r2SCAN-L gives Pd3Al (I4/mmm, #139) a density of states within about 0.2 eV of the Fermi level of 0.440 states/eV per atom and a mean Fermi velocity of 5.692 10⁵ m/s. GGA-PBEsol predicts that PdCu4Ga (F-43m, #216) has a theoretical band gap of 0.00 eV. r²SCAN gives PdS2 (Pnnm, #58) (+2.4% biaxial strain parallel to (100)) a density of states within about 0.2 eV of the Fermi level of 0.546 states/eV per atom, an energy relative to the unstrained cell of 8.062 meV/atom and a mean in-plane stress, positive in tension of 2.917 GPa. PET-OMat-S (machine-learned potential) predicts that Mn3FeNi4 (P2/m, #10) has a lowest optical phonon at the zone centre (negative if imaginary) of 43.09 cm⁻¹. PET-MAD-S 1.6 (machine-learned potential) gives Ba4SrTe5 (R-3m) a volume of 42.4 Å³/atom. GGA-PBEsol predicts that Li2PbGeSe4 (I-42m, #121) has a lattice constant a of 6.871 Å, a lattice constant c of 7.870 Å, a density of 5.449 g/cm³ and a mean distance to the nearest neighbour of 2.518 Å. GGA-PBEsol gives U2NiHgSn2 (P-6m2, #187) a density of states within about 0.2 eV of the Fermi level of 1.513 states/eV per atom, a spin polarisation near the Fermi level of 34.02 % and a largest spin moment on one atom of 1.819 μB. GGA-PBEsol predicts that Ta2CrOs (P4/mmm, #123) has a density of states within about 0.2 eV of the Fermi level of 0.385 states/eV per atom, a mean Fermi velocity of 3.822 10⁵ m/s, a shear modulus (Hill average) of 117.1 GPa, a Young's modulus (Hill average) of 308.0 GPa, an elastic constant C11 of 477.3 GPa and an elastic constant C12 of 172.0 GPa.